Calculated properties

Formula  Case  Method  Remark  Apparent activation barrier, referenced to the gas-phase reactant [eV]
reaction Ru(C2H5)Cp(CO)2* → Ru(cyclo[CCHCHCHCH])(C2H5)(CO)2* + H* on Ru(0001) precovered with 10.1 O per nm²  simulation cell of 1.59 nm² in the surface plane  r2SCAN+rVV10//rev-vdW-DF2  the same calculation in rev-vdW-DF2 missed its lab check on clean surfaces' barriers; any barrier to entering the layer is left out  -0.28
the reaction N2O* → NO* + N* on Mo(110)  -  RPBE//rev-vdW-DF2  it probably has a faster way to split; only an estimate, as no saddle converged; a reactant or product has no intact minimum  -1.42
reaction Rh(acac)(cod)* → Rh(acac)* + cod* on Rh(111) precovered with 10.2 Si per nm²  1.57 nm² cell, acac: acetylacetonate, cod: 1,5-cyclooctadiene  rev-vdW-DF2  this method missed its lab check on clean surfaces' barriers; the barrier may be far too high, as the path may not begin at the reactant's lowest pose; the surface itself rearranges; only an estimate, as no saddle converged  -1.93